DFT results

rutile SnO2 (P4_2/mnm, No. 136), N_{O}–H_{i}, most stable configuration of each charge state by HSE06 hybrid DFT (remark: not checked against measurements) -> relaxation volume (charge 0) 3.6 Å³, slope of the formation energy with tensile biaxial strain in the (001) plane (charge 0) -67 meV/%, slope of the formation energy with tensile strain under uniaxial stress along [100] (charge 0, minimum over orientations) -39 meV/%, slope of the formation energy with tensile strain under uniaxial stress along [100] (charge 0, maximum over orientations) 11 meV/%